Hg6S5Te (P3m1) by PET-OMat-S (machine-learned potential) (remark: without LO-TO splitting) => top zone-centre optical mode 267 1/cm